Simulation summary

At the r2SCAN on HSE06 geometries level, the La-F pair (LaHf–FO) in monoclinic HfO2 [P21/c, no. 14] (charge +1, spin 1/2, on the O site with 3 Hf at a mean 2.08 Å, about C1 symmetry, nucleus: La with 6 O at 2.28 to 2.43 Å and 1 F at 2.32 Å, part of the defect, 2.35 Å from the atom with the most spin) shows a spin density integrated over the atom's Voronoi cell of 0.026 electrons.